First-principles data

*CNC(CH3)NC + *O → *CNC(CH2)NC + *OH on Ru(0001) was studied in optB88-vdW//rev-vdW-DF2 (remark: not checked against measurements), where its reaction energy E_rxn, non-interacting separate adsorbates equals 0.94 eV. Within rev-vdW-DF2, Mo(CO)2* → Mo(CO)* + CO* on Mo(110) precovered with 10.7 N atoms/nm² (1.12 nm² cell) (remark: this method puts whole depositions too far uphill; the surface itself rearranges; the layer has a lower arrangement that the search missed) is found to have a reaction energy E_rxn, non-interacting separate adsorbates of -0.49 eV. The reaction O-H* + Ru(EtCp)2 → O-Ru(EtCp)* + EtCpH (Ru(EtCp)2 = bis(ethylcyclopentadienyl)ruthenium) at a full inhibitor layer of (3-aminopropyl)triethoxysilane (bound by APTES + H* → SiC7H18NO2* + C2H6O; 1.4 per nm²) on amorphous SiO2 film surface with an areal OH density of 4.1/nm² (1.45 nm² cell) was studied in rev-vdW-DF2//r²SCAN+rVV10 (remark: not checked against measurements; one patch of a glass that a learned potential made; the separated products may be too high; the slab has a lower form), where its ΔE_rxn (separated reactants → separated products) equals 1.82 eV. Within r²SCAN+rVV10, the reaction HfCp(NMe2)3 → Hf(C5H5)(NMe2)2* + NMe2* (HfCp(NMe2)3 = (cyclopentadienyl)tris(dimethylamido)hafnium) at a full inhibitor layer of pyrrole (bound by pyrrole → C4H4N* + ½ H2; 4.0 per nm²) on bare Cu(111) (1.48 nm² cell) (remark: not checked against measurements; a product has no bond to the surface, and might desorb; the inhibitors move aside, over an unknown barrier) is found to have a ΔE_rxn (separated reactants → adsorbed products) of -0.72 eV. The reaction Ru(tmm)(CO)3 → Ru(tmm)(CO)2* + CO (Ru(tmm)(CO)3 = tricarbonyl(trimethylenemethane)ruthenium) at a full inhibitor layer of ethanol (bound by EtOH + OH* → C2H5O* + H2O; 5.4 per nm²), less one molecule per cell, on amorphous Al2O3 with 7.2 OH per nm² (1.11 nm² cell) was studied in optB88-vdW//r²SCAN+rVV10 (remark: not checked against measurements; a product has no bond to the surface, and might desorb; one patch of a glass that a learned potential made; the slab has a lower form), where its ΔE_rxn (separated reactants → adsorbed products) equals 1.70 eV and its ΔE_rxn (separated reactants → separated products) equals 1.71 eV. Within optB88-vdW//rev-vdW-DF2, CCN* → C2* + N* on Ir(111) (remark: not checked against measurements) is found to have a reaction energy E_rxn, non-interacting separate adsorbates of 0.80 eV. the reaction (Cp)* → cyclo[CCHCHCHCH]* + H* on Al-terminated θ-CuAl2(001) was studied in RPBE//rev-vdW-DF2 (remark: not checked against measurements), where its reaction energy E_rxn, non-interacting separate adsorbates equals 0.08 eV. Within r²SCAN+rVV10, the reaction O-H* + HfCp2Cl2 → O-Hf(C5H5)2Cl* + HCl (HfCp2Cl2 = dichlorobis(cyclopentadienyl)hafnium) at a full inhibitor layer of butanethiol (bound by BuSH + OH* → C4H9S* + H2O; 3.3 per nm²) on amorphous HfO2 film surface with an areal OH density of 6.7/nm² (1.19 nm² cell) (remark: not checked against measurements; a surface atom is drawn up, over an unknown barrier; one patch of a glass that a learned potential made) is found to have a ΔE_rxn (separated reactants → separated products) of 1.32 eV. Within RPBE//rev-vdW-DF2, Me-amd* + SiI* formation from SiIN(C(CH3)(NCH3))(CH3)* on (100)-oriented, Co/Si-terminated CoSi (Me-amd: N,N'-dimethylacetamidinate) (remark: not checked against measurements; an adsorbate has partly split; close to its periodic image, so may depend on the cell's size) is found to have a reaction energy E_rxn, non-interacting separate adsorbates of -0.53 eV. Within optB88-vdW//rev-vdW-DF2, the reaction CHOH* → CH* + OH* on Rh(211) (remark: not checked against measurements) is found to have a reaction energy E_rxn, non-interacting separate adsorbates of -0.72 eV. Within rev-vdW-DF2, SiClN(C(CH3)(NCH3))(CH3)_ad → SiN(C(CH3)(NCH3))(CH3)_ad + Cl_ad at the silicon-terminated (011) surface of MnP-structured RhSi (b < a < c) (remark: not checked against measurements) is found to have a reaction energy E_rxn, non-interacting separate adsorbates of -0.03 eV.